Calculated properties

DFT-PBEsol run on Cu₂GaAlO₄ in C2/m (remark: doubtful) finished: hole mass (harmonic mean over directions) = 1.709 m_e
GLLB-SC run on Ga₂AlN₃ in P3m1, pressure: 9 GPa finished: hole mass (harmonic mean over directions) = 0.677 m_e
GLLB-SC run on Li₂Si₂O₅ in Ccc2, ε_biax = +2% in the (001) plane (remark: doubtful) finished: hole mass (harmonic mean over directions) = 5.540 m_e
PBE+D3(BJ) run on rock-salt RbBr in Fm3̄m, ε_biax = +2% in the (001) plane finished: hole mass (harmonic mean over directions) = 1.481 m_e, energy relative to the unstrained cell = 3.743 meV/atom, mean in-plane stress, positive in tension = 0.685 GPa